According to PBE+D3(BJ), trigonal ordered In0.75Ga0.25S [P3m1, no. 156] has a computed E_g of 0.83 eV.
According to HSE06, a sheet of TiBr3 has a computed E_g of 2.49 eV.